rSCAN run on hexagonal Na3Sb (#194), -2% (0001) biaxial strain finished: harmonic average of the effective mass of holes over crystal directions = 0.327 m0, E_strain = 4.587 meV atom⁻¹, average in-plane normal stress (+ tensile, − compressive) = -1.297 GPa